DFT results

In5Bi3 (I4/mcm) by r2SCAN+rVV10 -> Bi 6p-band center vs. EF (occupied states) -2.59 eV
CaBi2TaO8 (Cmmm) by r2SCAN meta-GGA -> mean Bader atomic volume of calcium 11.6 Å3, mean Bader atomic volume of bismuth 14.3 Å3, mean Bader atomic volume of tantalum 9.2 Å3, mean Bader atomic volume of oxygen 14.6 Å3